Computed values

Crystal & Case & Theory & Remark & Result \\
\hline
Zn-Hf co-doped wurtzite Al$_{0.75}$Sc$_{0.25}$N with 4.17% Zn and 4.17% Hf on the cation sites & fully relaxed, single Al$_{32}$Sc$_{12}$Hf$_2$Zn$_2$N$_{48}$ SQS, single domain & DFT-HSE06 & the same calculation in r2SCAN+rVV10 missed its lab check & piezoelectric charge constant d33 17.7 pm/V; piezoelectric charge constant d31 -6.5 pm/V; piezoelectric charge constant d15 -2.7 pm/V; effective thin-film piezoelectric constant d33,f, clamped in plane, along c 10.27 pm/V \\
Al-doped polar orthorhombic HfO$_2$ (Pca2₁) with Al on 6.25% of cation sites and charge-compensating vacancies on 1.56% of O sites & fully relaxed (zero stress), one Hf$_{30}$Al$_2$O$_{63}$ SQS realization, single ferroelectric domain, Voigt axes 1 ∥ long lattice vector and 3 ∥ P counted from fluorite & DFT-r2SCAN & not checked against measurements & piezoelectric charge constant d33 -1.4 pm/V; piezoelectric charge constant d31 -5.6 pm/V; piezoelectric charge constant d32 -1.7 pm/V; piezoelectric charge constant d15 -6.2 pm/V; piezoelectric charge constant d24 11.3 pm/V; effective thin-film piezoelectric constant d33,f, clamped in plane, along c -3.17 pm/V \\
polar orthorhombic (Pca21) Hf$_{0.5}$Zr$_{0.5}$O$_2$ with Ge on 9.38% of the cation sites & fully relaxed (zero stress), one Zr$_{15}$Hf$_{14}$Ge$_3$O$_{64}$ SQS realization, single ferroelectric domain, Voigt axes 1 ∥ long lattice vector and 3 ∥ P counted from fluorite & DFT-HSE06 & not checked against measurements; the polar phase is strongly distorted; uncertain, as one strain is very soft & piezoelectric charge constant d33 -7.5 pm/V; piezoelectric charge constant d31 -20.5 pm/V; piezoelectric charge constant d32 2.2 pm/V; piezoelectric charge constant d15 -41.0 pm/V; piezoelectric charge constant d24 12.0 pm/V \\
wurtzite-type AlN substituted with beryllium on 18.8% of the cation sites and compensating nitrogen vacancies on 6.25% of the nitrogen sites & fully relaxed, single Al$_{39}$Be$_9$N$_{45}$ SQS, single domain & DFT-PBEsol & the same calculation in r2SCAN+rVV10 missed its lab check & piezoelectric charge constant d33 6.8 pm/V; piezoelectric charge constant d31 -2.8 pm/V; piezoelectric charge constant d15 -2.9 pm/V; effective thin-film piezoelectric constant d33,f, clamped in plane, along c 4.91 pm/V \\
polar orthorhombic (Pca21) HfO2 with B on 6.25% of the cation sites and compensating vacancies on 1.56% of the O sites & stress-free, one quasi-random Hf30B2O63 cell, single domain, axis 1 the long one and 3 along the polarization as counted from fluorite & DFT (LDA) & not checked against measurements & piezoelectric charge constant d33 -2.1 pm/V; piezoelectric charge constant d31 -1.4 pm/V; piezoelectric charge constant d32 -1.7 pm/V; piezoelectric charge constant d15 -0.5 pm/V; piezoelectric charge constant d24 7.0 pm/V; effective thin-film piezoelectric constant d33,f, clamped in plane, along c -3.11 pm/V \\
wurtzite-type Al$_{0.67}$Sc$_{0.33}$N substituted with magnesium on 6.25% of the cation sites and compensating nitrogen vacancies on 2.08% of the nitrogen sites & fully relaxed, single Al$_{29}$Sc$_{16}$Mg$_3$N$_{47}$ SQS, single domain & DFT (LDA) & the same calculation in r2SCAN+rVV10 missed its lab check & piezoelectric charge constant d33 44.3 pm/V; piezoelectric charge constant d31 -15.1 pm/V; piezoelectric charge constant d15 -2.8 pm/V; effective thin-film piezoelectric constant d33,f, clamped in plane, along c 19.29 pm/V \\
polar Pca2₁ HfO$_2$ with cation-site fractions of 3.12% In and 3.12% Nb & fully relaxed (zero stress), one Hf$_{30}$InNbO$_{64}$ SQS realization, single ferroelectric domain, Voigt axes 1 ∥ long lattice vector and 3 ∥ P counted from fluorite & DFT-HSE06 & not checked against measurements & piezoelectric charge constant d33 -1.6 pm/V; piezoelectric charge constant d31 -4.9 pm/V; piezoelectric charge constant d32 -1.4 pm/V; piezoelectric charge constant d15 -3.9 pm/V; piezoelectric charge constant d24 5.6 pm/V; effective thin-film piezoelectric constant d33,f, clamped in plane, along c -3.27 pm/V \\
Cr-doped polar orthorhombic Hf$_{0.5}$Zr$_{0.5}$O$_2$ (Pca2₁) with Cr on 18.8% of cation sites and charge-compensating vacancies on 4.69% of O sites & fully relaxed (zero stress), one Hf$_{13}$Zr$_{13}$Cr$_6$O$_{61}$ SQS realization, single ferroelectric domain, Voigt axes 1 ∥ long lattice vector and 3 ∥ P counted from fluorite & DFT-HSE06 & not checked against measurements; uncertain, as one strain is very soft & piezoelectric charge constant d33 -7.8 pm/V; piezoelectric charge constant d31 -5.9 pm/V; piezoelectric charge constant d32 -0.9 pm/V; piezoelectric charge constant d15 -5.8 pm/V; piezoelectric charge constant d24 3.1 pm/V \\
Li-Hf co-doped wurtzite GaN with 12.5% Li and 25% Hf on the cation sites & fully relaxed, single Ga$_{30}$Hf$_{12}$Li$_6$N$_{48}$ SQS, single domain & DFT (LDA) & the same calculation in r2SCAN+rVV10 missed its lab check & piezoelectric charge constant d33 30.6 pm/V; piezoelectric charge constant d31 -10.4 pm/V; piezoelectric charge constant d15 -2.9 pm/V; effective thin-film piezoelectric constant d33,f, clamped in plane, along c 17.05 pm/V \\
wurtzite AlN with Yb on 4.17% of the cation sites & stress-free, one quasi-random Al46Yb2N48 cell, single domain & DFT-PBEsol & the same calculation in r2SCAN+rVV10 missed its lab check & piezoelectric charge constant d33 7.1 pm/V; piezoelectric charge constant d31 -2.9 pm/V; piezoelectric charge constant d15 -3.3 pm/V; effective thin-film piezoelectric constant d33,f, clamped in plane, along c 5.06 pm/V \\
Sr-Si co-doped wurtzite AlN with 4.17% Sr and 4.17% Si on the cation sites & fully relaxed, single Al$_{44}$Sr$_2$Si$_2$N$_{48}$ SQS, single domain & DFT-PBEsol & the same calculation in r2SCAN+rVV10 missed its lab check & piezoelectric charge constant d33 6.3 pm/V; piezoelectric charge constant d31 -2.6 pm/V; piezoelectric charge constant d15 -3.9 pm/V; effective thin-film piezoelectric constant d33,f, clamped in plane, along c 4.67 pm/V \\
lutetium-doped wurtzite GaN (33.3% of cation sites) & fully relaxed, single Ga$_{32}$Lu$_{16}$N$_{48}$ SQS, single domain & DFT-PBEsol & the same calculation in r2SCAN+rVV10 missed its lab check & piezoelectric charge constant d33 14.5 pm/V; piezoelectric charge constant d31 -6.0 pm/V; piezoelectric charge constant d15 -4.1 pm/V; effective thin-film piezoelectric constant d33,f, clamped in plane, along c 8.04 pm/V \\